1. Ba₂AgAuAsP [Cm]: PET-OMat-S (machine-learned potential) polycrystalline shear wave velocity 2.052 km/s, Debye temperature ΘD from the average sound velocity 225.1 K
2. NaRhF₆ [R3̄]: DFT (PBEsol) polycrystalline shear wave velocity 1.333 km/s, Debye temperature ΘD from the average sound velocity 174.9 K
3. Ga₃PAsSb [C222]: DFT (PBEsol) polycrystalline shear wave velocity 2.809 km/s, Debye temperature ΘD from the average sound velocity 323.6 K
4. K₂SrCdNiS₄ [Cm]: MACE-MPA-0 (machine-learned potential) polycrystalline shear wave velocity 1.802 km/s, Debye temperature ΘD from the average sound velocity 198.8 K
5. Mo₂Mn₃Si [R3̄m]: DFT (PBEsol) polycrystalline shear wave velocity 3.761 km/s, Debye temperature ΘD from the average sound velocity 542.0 K
6. Mg₄ZnCd₃In₄ [P4̄3m]: PET-OMat-S (machine-learned potential) polycrystalline shear wave velocity 1.489 km/s, Debye temperature ΘD from the average sound velocity 171.0 K
7. BeMn₃Te₄ [P3m1]: DFT (PBEsol) (remark: not the ground state) polycrystalline shear wave velocity 1.579 km/s, Debye temperature ΘD from the average sound velocity 173.9 K
8. La3Y3Zn3Al2Ga [Imm2]: MACE-MPA-0 (machine-learned potential) polycrystalline shear wave velocity 2.275 km/s, Debye temperature ΘD from the average sound velocity 257.6 K
9. CuHg₂GaTeS₃ [P1]: PET-OMat-S (machine-learned potential) polycrystalline shear wave velocity 1.832 km/s, Debye temperature ΘD from the average sound velocity 209.3 K
10. MoW₃Ir₂Cu₂ [C222]: MACE-MPA-0 (machine-learned potential) polycrystalline shear wave velocity 2.506 km/s, Debye temperature ΘD from the average sound velocity 343.8 K
11. B₂NP [P4̄m2]: GFN1-xTB (tight binding) polycrystalline shear wave velocity 7.793 km/s, Debye temperature ΘD from the average sound velocity 1241 K
12. Zr2Ti3VO2 [Imm2]: PET-OMat-S (machine-learned potential) polycrystalline shear wave velocity 3.034 km/s, Debye temperature ΘD from the average sound velocity 410.8 K